Task: estimate the LAK + Boltzmann transport with a constant mean free path result for LuNiGe3 (Cmmm) (r2SCAN structure, axes c < a < b) (remark: the same calculation in r2SCAN missed its lab check; a component's sign depends on the scattering that is assumed; so anisotropic that a polycrystal's value can lie far from the mean).
Answer: ordinary Hall coefficient R_0 at 295 K in a weak field parallel to a (negative for electron-like carriers) -0.839 ×10⁻¹⁰ m³/C, low-field ordinary Hall constant at 295 K for a field applied along the b direction (positive if hole-like) 4.80 ×10⁻¹⁰ m³/C, 295 K low-field ordinary Hall coefficient (B along c, electrons negative, holes positive) -1.42 ×10⁻¹⁰ m³/C and low-field ordinary Hall constant at 295 K, averaged over field directions (positive if hole-like) 0.848 ×10⁻¹⁰ m³/C

Q: What does optB88-vdW//rev-vdW-DF2 give for the elementary step Ru(CH₂CHCHCH₂)(CO)* + * → Ru(CO)* + CH₂CHCHCH₂* on Ru(0001) (remark: this method puts whole depositions too far uphill)?
A: The reaction energy with each species adsorbed separately is 0.24 eV.

Task: estimate the rev-vdW-DF2//r2SCAN+rVV10 result for the reaction MoOCl4 → MoOCl3* + Cl* at a full inhibitor layer of acetic acid (bound by AcOH → C2H3O2* + ½ H2; 7.4 per nm²), less one molecule per cell, on clean W(110) (1.48 nm² cell) (remark: not checked against measurements; the adsorbed precursor is ionized, so this holds only at about one per cell; the inhibitors move aside, over an unknown barrier; the top may be a constrained point on the way into the layer).
Answer: energy barrier with respect to the adsorbed state 1.60 eV

Task: estimate the ωB97M(2)//PBE0-D3(BJ) result for the gas-phase reaction TeMe2 + NH3 → TeMe(NH2) + CH4 (remark: not checked against measurements).
Answer: enthalpy of reaction at 298 K 10.8 kJ mol⁻¹

Task: estimate the HSE06 ΔSCF on r2SCAN+rVV10 geometries result for a Cl atom (in Cl3Si; bonded to Si, and to Zr of the surface; one of 2 alike) of the adsorbed product of the step O-H* + SiCl4 → O-SiCl3* + HCl on hydroxylated monoclinic ZrO2(-111), with 4.5 bridging OH per nm² (coverage 0.75 per nm²) (remark: not checked against measurements; the product may have lower forms).
Answer: Cl 2p3/2 BE shift (reference: Cl attached to Si in SiCl₄ vapor) -1.64 eV

Q: What does rev-vdW-DF2 give for the reaction MeCpH* → (MeCp)* + H* on Sc/Si-terminated ScSi(010) (axes c < a < b) (MeCpH: 1-methylcyclopentadiene) (remark: not checked against measurements)?
A: The reaction energy with each species adsorbed separately is -1.09 eV.

Q: What does LAK on r2SCAN geometries give for an O atom (bonded to 3 In and 1 Ga; 3.33 Å from the defect) at interstitial H (charge -1; as a hydroxyl; nearest metals Ga at 2.7 Å, Zn at 2.7 Å, In at 2.9 Å, In at 2.9 Å and In at 3.1 Å) in amorphous In-Ga-Zn-O (In:Ga:Zn = 2:2:1) (remark: such values missed their lab check; a learned potential made the glass; metals trap two of the electrons, and in HSE06 such forms are almost never as stable as charge +1)?
A: The ¹⁷O quadrupole coupling C_Q (eQV_zz/h) is 3.64 MHz.

Task: estimate the LC-ωPBE-D3(BJ)/SMD//B3LYP-D4 result for the aqueous cleavage of the Ge-Si bond of Ge(OSiH3)2(SiH3)-SiH3 (a cluster model of SiGe under its native oxide) by water (3 further explicit waters, in pure water, direct path with no adduct) (remark: this method missed its lab check; the change with temperature is unreliable; ωB97M-V's barriers for Ge and SiGe are far above those from measured etch rates).
Answer: per-bond log10 TST rate (rate in s⁻¹) in water alone at T = 80 °C -13.2 and per-bond log10 TST rate (rate in s⁻¹) in water alone at T = 160 °C -10.0

Q: What does r2SCAN+rVV10 give for Sn on Al's site in AlSb (F-43m) (remark: this charge state isn't settled)?
A: The shortest Sn–Sb bond length, q = 0 is 2.85 Å and the Sn dopant offset from the lattice site at q = 0 is 0.04 Å.

Q: What does r2SCAN on r2SCAN+rVV10 geometries give for a free-standing (112) film of 8 cation layers cut from tetragonal (P42/nmc) Hf0.5Zr0.5O2 (indexed on a 3.6 × 3.6 × 5.2 Å cell, Hf and Zr in alternate planes, with 1 × (O replaced by 2 Cl) on each face per 37 Å² cell) (remark: not checked against measurements; the film left that phase as it relaxed, and what it became depends on the search; rough, as the bare film leaves this phase)?
A: The substitution energy per O replaced with 2 Cl, relative to the clean slab, with HCl as reactant and H₂O as by-product (negative if exothermic) is -2.617 eV.

Task: estimate the PBEsol ΔSCF on r2SCAN+rVV10 geometries result for a C atom (in C7H15N2, which has no bond to the surface; bonded to H and 2 C) of reacted N,N'-dimethyl-2,4-pentanediimine (enamine) (turned into C7H15N2 (with H from the slab, with no bond to the surface)) on α-cristobalite SiO2(101) with 4.9 single silanols per nm² (coverage 0.61 per nm²) (remark: not checked against measurements; other products may be lower).
Answer: core-level C 1s binding-energy shift (relative to C bonded to H and 2 C in gaseous Hnacnac) 1.10 eV

Q: What does HISS give for Ti in an interstitial position in β-silicon nitride (net spin 2 μB at charge +2 and 3 μB at charge +1) (remark: such values missed their lab check)?
A: The vertical PL energy, conduction band electron captured by the defect at q = +2 is 2.72 eV, the vertical optical ionization energy, electron to the conduction band, initial charge state +1 is 3.80 eV, the photon energy of vertical emission on hole capture at charge +1, if radiative is 2.82 eV and the vertical optical ionization energy, hole to the valence band, initial charge state +2 is 3.91 eV.

Q: What does HSE06-D3(BJ)//r2SCAN+rVV10 give for the reaction Y(OCH3)* + 2 F* → Y vacancy + YF2(OCH3)(g) at a top Y atom (originally bonded to 8 F) on (010) YF₃ surface (1.66 nm² cell) (remark: not checked against measurements)?
A: The desorption energy of the volatile etch product is 6.02 eV.

Task: estimate the r2SCAN meta-GGA result for N on O's site in amorphous In-Ga oxide (In:Ga = 1:1) (at an O site originally bonded to Ga at 1.84 Å, Ga at 1.86 Å, In at 2.08 Å) (remark: a learned potential made the glass; not checked against measurements, and a related check on crystals missed; the RPA puts such levels lower in energy; one site in one model).
Answer: (+1/-1) level's depth below the conduction band minimum 0.27 eV

Q: What does HSE06 hybrid DFT give for Mo incorporated on the Hf sublattice in m-hafnium oxide (charge -1, spin 3/2, about C1 symmetry, nucleus: Hf with 7 O at 2.03 to 2.24 Å, 3.35 Å from the atom with the most spin) (remark: hardly checked against measurements for such a metal; the isotropic part lacks core polarization)?
A: The isotropic hyperfine coupling constant of ¹⁷⁷Hf is 4.80 MHz and the dipolar ¹⁷⁷Hf hyperfine coupling constant T (A∥ = a_iso + 2T) is -0.19 MHz.

Task: estimate the optB88-vdW//rev-vdW-DF2 result for CHC(O)O on Ir(111) (remark: the same calculation in rev-vdW-DF2 missed its lab check).
Answer: formation energy referenced to gas-phase CH₄, H₂O and H₂ 2.83 eV

Task: estimate the DFT (PBEsol) result for polar orthorhombic Hf₀.₅Zr₀.₅O₂ (space group 29) with a cation-site Sn fraction of 6.25% ((001) film at +2% biaxial strain, one quasi-random Hf15Zr15Sn2O64 cell) (remark: not checked against measurements).
Answer: mean static dielectric constant at fixed strain 26.6, through-thickness static dielectric constant at fixed strain 27.6, average high-frequency dielectric constant ε_∞ 5.30, static dielectric constant for E ∥ a (long axis), clamped cell 21.6, ε_b at fixed strain (static) 30.5 and static relative permittivity ε_r along the polar c-axis at constant strain 27.6

Task: estimate the ωB97M-V//ωB97X-D3(BJ) result for gaseous Pt(MeCp)Me (name: methyl(methylcyclopentadienyl)platinum) (remark: a ground state's spin is unsure).
Answer: GS spin multiplicity 1

Task: estimate the RPBE on r2SCAN+rVV10 geometries result for (0001)-oriented wurtzite GaN between shorted (111)-oriented nickel electrodes (8 cation planes thick, fcc Ni strained to fit the film, abrupt single-domain model) (remark: not checked against measurements).
Answer: out-of-plane electric field in the film (negative when opposite to the polarization) 2.8 MV/cm

Task: estimate the r2SCAN+rVV10 result for the reaction Ge2H6(g) → GeH3* + GeH3* (dissociative adsorption) at the two atoms of one dimer (bare Ge and bare Ge) on otherwise H-covered Si0.75Ge0.25(001)-2×1, strained to the lattice of Si (−1.0%) (2.36 nm² cell) (remark: this method missed its lab check on barriers; one random arrangement of the alloy; other bonds change too; the product isn't quite the equation's).
Answer: barrier for the reverse reaction 1.03 eV

Q: What does optB88-vdW//r2SCAN+rVV10 give for the reaction pyridine → C5H4N* + H* (by C-H scission) on Cu₂O(100) with 5.6 bridging OH per 100 Å² (model for the native oxide on copper) (1.43 nm² cell) (remark: not checked against measurements)?
A: The reaction energy to the adsorbed products relative to the separated reactants (annealed surface) is -0.32 eV.

Task: estimate the binary-encounter-Bethe (BEB) theory on Hartree-Fock orbitals with an ωB97M-V threshold result for gaseous SeF4 (name: selenium tetrafluoride) (remark: not checked against measurements).
Answer: 200 eV total electron ionisation (EI) cross-section 6.05 Å², 500 eV total electron ionisation (EI) cross-section 4.05 Å² and 1000 eV total electron ionisation (EI) cross-section 2.59 Å²

Task: estimate the ωB97M-V//ωB97X-D3(BJ) result for the gas-phase dissociative ionization e⁻ + AsEt → As + C2H5⁺ + 2 e⁻ (remark: not checked against measurements).
Answer: 0 K thermochemical limit for the reaction 10.25 eV

Q: What does r2SCAN meta-GGA give for an O atom (bonded to 2 Ga; 3.89 Å from the defect) at interstitial H (charge -1; as H on metal; nearest metals Zn at 1.7 Å, In at 1.9 Å, Ga at 3.1 Å, Ga at 3.4 Å and Zn at 3.4 Å) in amorphous InGaZnO4 of low density (5.53 g/cm³) (remark: such values missed their lab check; a learned potential made the glass; usually not the lowest form at this charge)?
A: The ¹⁷O quadrupole coupling C_Q (eQV_zz/h) is 4.95 MHz and the electric field gradient asymmetry parameter is 0.89.